[optB88-vdW//rev-vdW-DF2] dissociation step *Si(CH3)2(OH) → *Si(CH3)(OH) + *CH3 on the (110) facet of Mo (remark: not checked against measurements): reaction energy (each species adsorbed separately) = -0.28 eV
[r2SCAN+rVV10//rev-vdW-DF2] loss of one O atom from adsorbed CH2C(C)C(C)CH2O to the Ru(0001) surface, leaving CH2C(C)C(C)CH2* and O*, at an oxygen precoverage of 11.8 atoms per nm², 1.02 nm² surface supercell (remark: not checked against measurements): reaction energy (each species adsorbed separately) = -0.78 eV
[RPBE//rev-vdW-DF2] SiN(a) → N(a) + Si(a) dissociation step on the Al/Sc-terminated Al3Sc(111) facet (remark: not checked against measurements): reaction energy (each species adsorbed separately) = -0.18 eV
[RPBE//r2SCAN+rVV10] pristine (100) surface of TiN, reaction toluidine → C7H8N* + H* (by N-H scission, with the H going to the surface's N; toluidine = p-toluidine), 1.16 nm² surface unit cell (remark: not checked against measurements): reaction energy (from the separated reactants to the adsorbed products) = 1.13 eV
[r2SCAN+rVV10//rev-vdW-DF2] loss of one F atom from adsorbed SiHF2 to the surface, forming SiHF* and F*, on Si-terminated MoSi2(112) in the tetragonal phase (remark: not checked against measurements): reaction energy (each species adsorbed separately) = -0.28 eV
[r2SCAN+rVV10//rev-vdW-DF2] dissociation step *CH3C(O)CC(CH3)O → *CH3C(C)O + *CH3CO on the (111) facet of Ir (remark: not checked against measurements): reaction energy (each species adsorbed separately) = -0.17 eV
[r2SCAN+rVV10] amorphous SiO2 film surface with an areal OH density of 4.1/nm², reaction [C2H3O2]* + Mo(NtBu)2(NMe2)2 → NMe2* + [C2H3O2]Mo(NtBu)2(NMe2) (Mo(NtBu)2(NMe2)2 = bis(tert-butylimido)bis(dimethylamido)molybdenum) at a full inhibitor layer of acetic acid (bound by AcOH + OH* → C2H3O2* + H2O; 3.4 per nm²), less one molecule per cell,, 1.45 nm² surface unit cell (remark: not checked against measurements; one patch of a glass that a learned potential made; the slab has a lower form): reaction energy (from the separated reactants to the adsorbed products) = -1.07 eV
[r2SCAN+rVV10//rev-vdW-DF2] step HI* + O* → OH* + I* on the (0001) facet of Co (remark: not checked against measurements): reaction energy (each species adsorbed separately) = -2.15 eV